trigonal InSnSb (P3m1, #156), [0001] axis strained uniaxially by +1.5%
functional: SevenNet-0 (machine-learned potential)
mean atomic volume: 30.6 Å³ per atom

SrMoO4 (P21/m)
functional: HSE06
average nearest-neighbor distance around Sr (CN = 9): 2.735 angstrom

tetragonal WMo2Cr (P4/mmm, #123)
functional: PBEsol
ΔHf: 0.06 eV per atom

tetragonal FePtCoNi5 (P4/mmm, #123)
functional: PBEsol
density of states N(E) averaged over approximately EF ± 0.2 eV: 1.143 states/eV per atom
spin polarisation of the electronic states near the Fermi level: -65.59 %
max. atomic spin moment ms: 2.848 μB

tetragonal Pb3ZnSe4 (P4/mmm, #123)
functional: PBEsol
frequency of the lowest Γ-point optical mode (negative values denote imaginary frequencies): -116.0 cm^-1

YGaO2S (P4mm), on the lattice of YAlO2S
functional: LMBJ
theoretical bandgap energy: 4.30 eV

monoclinic PbCdSn2Te4 (P2/m, #10)
functional: PET-OMat-S (machine-learned potential)
Hill-averaged shear modulus GH: 17.53 GPa
VRH-averaged elastic modulus E: 45.95 GPa
Poisson's ratio (Hill): 0.311
longitudinal sound velocity vl (polycrystalline): 3.064 km/s
polycrystalline transverse sound velocity: 1.604 km/s
elastic Debye temperature θD: 167.3 K

hexagonal YCo3B2 (P6/mmm, #191), using the ScCo3B2 cell parameters
functional: r2SCAN
⟨dNN⟩: 2.159 angstrom
average distance from the Y site to its 20 nearest neighbors: 2.842 angstrom